Computed values

According to r²SCAN, an H atom (neighbours Ga at 1.73 Å (which has 4 O), In at 2.11 Å (5 O), In at 2.45 Å (5 O); nearest O at 2.56 and 2.66 Å) at an O vacancy holding one H (charge +1; as H on metal; the missing O was bonded to 3 In and 1 Ga; nearest metals Ga at 1.9 Å, In at 2.2 Å, In at 2.4 Å, In at 2.6 Å and Ga at 3.6 Å) in amorphous InGaZnO4 (remark: such values missed their lab check, which had only other elements; a learned potential made the glass) has a NQCC C_Q for ²H of 0.055 MHz and an asymmetry parameter η of the electric field gradient tensor of 0.22.